{"formula": "gaseous SnCl4(NCMe)", "case": "name: (acetonitrile)tetrachlorotin", "xc": "binary-encounter-Bethe (BEB) theory on G0W0 levels//ωB97X-D3(BJ)", "remark": "not checked against measurements", "12 eV total electron ionisation (EI) cross-section [Å²]": 0.270, "15 eV total electron ionisation (EI) cross-section [Å²]": 3.34, "20 eV total electron ionisation (EI) cross-section [Å²]": 8.99, "30 eV total electron ionisation (EI) cross-section [Å²]": 16.7, "50 eV total electron ionisation (EI) cross-section [Å²]": 22.7, "70 eV total electron ionisation (EI) cross-section [Å²]": 23.7}
{"formula": "[Cu(C4H4O4)(H2O)]⁻(aq)", "case": "distorted T-shaped, singlet, ligand bound by 2 carboxyl O; ligand, in any protonation state: succinate", "xc": "B3LYP-D4/C-PCM with no outer waters", "O–H distance for the bond involving the most positive hydrogen atom [angstrom]": 0.971, "ZPE [kJ/mol]": 278.6, "coordination number of Cu": 3}
{"formula": "formation of [Ni(H2PO4)3(H2O)3]⁻ from [Ni(H2PO4)2(H2O)4] and H2PO4⁻ in aqueous solution with release of H2O", "case": "ligand, in any protonation state: phosphate", "xc": "r2SCAN-D4/SMD//B3LYP-D4 with no outer waters", "remark": "the same calculation in ωB97M-V/SMD missed its lab check; the method's mean absolute error on like measurements is 10.1 log units", "log10 of the stability constant at 25 °C": 3.8}
{"formula": "zinc-blende gallium phosphide", "case": "nearest-neighbor Mg_Ga–Vac_P pair, charge 0, atom: P with 3 Ga at 2.33 to 2.34 Å and 1 Mg at 2.49 Å, 2.5 Å from the defect", "xc": "PBEsol ΔSCF on r2SCAN geometries", "remark": "such values missed their lab check, which had only other elements; one k-point can split like atoms by about 0.3 eV", "ΔBE(P 2p) vs. defect-free bulk [eV]": -0.53}
{"formula": "single interstitial Rh atom in a-GeSe2", "case": "Fermi level in the centre of the gap", "xc": "PBEsol on r2SCAN geometries", "remark": "not checked against measurements; a learned potential made the glass; the guest binds to a flaw of the glass in some cells", "most stable charge state [e]": 1}
{"formula": "the aqueous cleavage of the Si-O bond of Si(OSiH3)2(OH)-OH (a cluster model of SiO2) by HF with H3PO4", "case": "3 further explicit waters, etchant at 1 mol/L, its parts already together, associative path", "xc": "r2SCAN-D4/SMD//B3LYP-D4", "remark": "this method missed its lab check", "Gibbs energy change ΔG for forming the prereaction complex from the separated reactants at 25 °C [kJ/mol]": 21.5, "ΔG at 25 °C from the separated reactants to the first transition state (Si–F bond formation with hydrogen transfer) [kJ/mol]": 49.5, "free-energy difference at 25 °C (first intermediate, an adduct, minus separated reactants) [kJ/mol]": 27.8, "ΔG(separated reactants → adduct Int2) at 25 °C [kJ/mol]": 28.3, "relative Gibbs energy of TS3 (Si-O scission, 25 °C, separated reactants = 0) [kJ/mol]": 43.8, "free energy of the product complex with respect to the isolated reactants at 25 °C [kJ/mol]": -0.3}
{"formula": "amorphous SiO2 with a surface OH concentration of 4.1 per nm²", "case": "reaction O-Si(OMe)3* + H2O → O-Si(OH)(OMe)2* + MeOH (co-reactant's ligand exchange; following O-H* + Si(OMe)4 → O-Si(OMe)3* + MeOH; the grafted Si is bonded to one O of the surface), 1.45 nm² supercell", "xc": "transition-state theory on ωB97M-V//r2SCAN+rVV10", "remark": "r2SCAN+rVV10 missed its lab check on barriers; a higher saddle may lie on the way; one patch of a glass that a learned potential made", "log10 of the rate constant in s⁻¹ from the adsorbed state at 300 °C": 1.6, "log10 of the rate constant in s⁻¹ from the adsorbed state at 400 °C": 3.0}
{"formula": "HfSSe (S/Hf/Se, bottom to top) atop monolayer HfSe2, AbC AcB stacking", "case": "bottom-up stacking notation, uppercase anions, strained into a commensurate 1×1 cell", "xc": "LDA", "remark": "not checked against measurements; rough, as the gap is nearly or fully closed", "calculated band gap E_g [eV]": 0.1}
{"formula": "elementary step SiH3N(CH3)2* → SiH2N(CH3)2* + H* on RuSi(110) (CsCl structure, Ru/Si termination) precovered with 12.3 F nm⁻²", "case": "supercell area of 0.97 nm²", "xc": "rev-vdW-DF2", "remark": "this method missed its lab check on clean surfaces' barriers; the layer has a lower arrangement that the search missed; the surface itself rearranges; counts from the reactant's rearranged layer; may include a further rebuilding of the surface", "E_TS(covered) − E_TS(clean), both relative to the gas phase [eV]": 1.00}
{"formula": "F/AlN(0001) at θ = 0.75 F per surface Al", "case": "surface Al atom (bonded to 3 N and F; 1.8 Å below the adsorbate-free surface's top heavy atom) beside intact adsorbed HCl, surface concentration Γ = 1.00 nm⁻²", "xc": "r2SCAN ΔSCF on r2SCAN+rVV10 geometries", "remark": "its lab check passed, but had no case like this; the slab has an unscreened polarization field; the slab's own field lowers the top's lines by roughly 0.55 eV against the substrate's; its calibration, in a metal, may not carry over; at best metastable, as a reacted form is lower; a bond of the surface opens", "Al 2p3/2 core ionization energy (relative to the vacuum level of the surface with no adsorbate, calibrated using one experimental peak) [eV]": 81.14}
{"formula": "2H-MoS2 (P63/mmc) with N on 2.08% of the S sites (7.7×10²⁰ cm⁻³)", "case": "bulk layered crystal, periodic array of neutral dopants, at the undoped r2SCAN+rVV10 lattice, no spin-orbit coupling", "xc": "LAK on r2SCAN+rVV10 geometries", "remark": "not checked against measurements", "shift caused by doping in the lowest of the levels split from the top of the valence band [eV]": -0.613, "SW of the lowest VBM sublevel [%]": 16, "shift of the second-lowest VBM sublevel (doped − undoped) [eV]": 0.165, "spectral weight of the second-lowest sublevel of the split valence band edge [%]": 80}
{"formula": "gaseous SiCpF2", "case": "name: (cyclopentadienyl)difluorosilicon", "xc": "ωB97M-V//ωB97X-D3(BJ)", "ΔE_relax (anion, neutral geometry → anion geometry) [eV]": -0.99}